First-principles data

rVV10 gives Ga4SnGe3Se4 (space group Cm) a heat of formation of -0.32 eV per atom.

DFT-PBEsol predicts that BaCoNiSb₂ (space group I4̄m2) has a cell volume per atom of 22.0 Å³/atom.

SG4 predicts that LiAlI₄ (space group I4̄) (remark: doubtful: it relaxed to a cell whose proportions differ from the given one's by over 8%) has a lowest zone-center optical phonon frequency (negative if imaginary) of 23.53 cm^-1.

DFT-PBEsol gives MgS₂ (space group R3̄m) (remark: doubtful: it relaxed to a cell whose proportions differ from the given one's by over 8%) a cell volume per atom of 20.3 Å³/atom.

BEEF-vdW gives VPd5 (space group Cmmm) a heat of formation of -0.18 eV per atom.

DD-r2SCANH predicts that In₂GaAlP₄ (space group P3m1) (8 GPa) has a calculated band gap of 1.97 eV. When Al0.25Ga0.25In0.5P (alloy, F-43m) at ambient pressure is measured, the band gap is 2.25 eV (disordered alloy, at direct-indirect crossover composition).

BLYP gives NiPtCl6 (space group R-3) a heat of formation of -0.52 eV per atom.

HSE06+D3(BJ) predicts that Ta₂NbPtS₈ (space group Pmm2) has a density of states N(E) averaged over approximately E_F ± 0.4 eV of 0.410 states/eV per atom.

r2SCAN+D3(BJ) gives ZrSe2 (space group R-3m) a lowest zone-center optical phonon frequency (negative if imaginary) of 16.83 cm^-1.

GAM predicts that ZnSiN₂ (space group I4̄2d) has a hole effective mass m_h* harmonically averaged over directions of 1.271 m0.

DFT-PBEsol predicts that La2Cd4Zn2GaSn (space group C222) (remark: without LO-TO splitting) has a highest optical phonon frequency at Γ of 202 cm^-1.

r2SCAN+SOC gives In2AlNAs2 (space group P3m1) a heat of formation of -0.20 eV per atom.

DFT (LDA) predicts that KAgF₆ (space group R3̄m) has a cell volume per atom of 13.3 Å³/atom.

DFT-PBEsol gives Rb₂K₂Na₄Se₃S (space group I4mm) a shear modulus (VRH average) of 11.23 GPa, a VRH Young's modulus of 28.83 GPa, a highest Gamma-point phonon wavenumber of the calculated cell of 222.2 cm^-1, an energy of mixing ΔE_mix (reference states: RbKNa₂Se₂ and RbKNa₂S₂, both in space group P4mm) of 3.384 meV per atom, a Poisson's ratio (Hill) of 0.283 and a speed of sound (longitudinal, polycrystalline) of 3.552 km s⁻¹.

r2SCAN+rVV10 gives BaTlSe6I (space group P-6m2) a cell volume per atom of 35.3 Å³/atom.

DFT (r2SCAN) predicts that Ni₂SiO₄ spinel has a calculated band gap of 2.40 eV.